DFT results

We ran r²SCAN on CdHg2Te3 (space group Cmc21) and found that its density ρ is 6.989 g cm⁻³, its mean nearest-neighbour (NN) spacing is 2.842 Å, its length of lattice vector a is 13.91 Å, its b-axis length is 8.034 Å, its unit-cell edge length c is 7.621 Å and its Cd–neighbour distance averaged over the 4 closest atoms is 2.842 Å.
When As(Ge) (4-fold site) in SrAu2Ge2 (space group Cmme) (1 in 12) is calculated with PET-OMat-S (machine-learned potential), the substitutional energy is -0.06 eV.
When a (100)-oriented surface of Pt2PdB (space group Cmcm) (8.4 Å film) is calculated with HSE12s (remark: doubtful: it includes the strain energy of another functional's geometry), the surface energy γ is 1.62 J m⁻².
When neutral V(P) in BaZn2GaP (space group I4mm) (25-atom cell, from the pure elements) is calculated with HSE06 (remark: doubtful: it includes the strain energy of another functional's geometry), the formation energy is 2.14 eV.